Computed values

[DFT (r2SCAN)] Ni₈AgBe₃Si₄ [Pm3̄m]: formation energy = -0.4 eV/atom
[DFT (r2SCAN)] Li₁₀Mg₉Ta₄O₂₄ [P1]: calculated density = 5.22 g/cm3, decomposition energy ΔE_d (compound minus competing phases) = 15 meV/atom, atomisation energy per atom = 5.63 eV/atom